First-principles data

Q: What does DFT (PBE) give for Cu3Au-type VPt$_3$ (ISPIN = 1)?
A: The bulk modulus B is 247 GPa.

Task: estimate the r²SCAN+rVV10 result for orthorhombic Au2 Hg3 S4 (Pban, no. 50).
Answer: V/N 25.2 Å^3/atom

Q: What does r2SCAN meta-GGA give for monoclinic Cr5 Cs1 Se4 Te4 (C2/m, no. 12)?
A: The V/N is 25.6 Å^3/atom.

Task: estimate the r2SCAN meta-GGA result for LiMnNiSi (F-43m).
Answer: net magnetic moment μ 1.02 μB per atom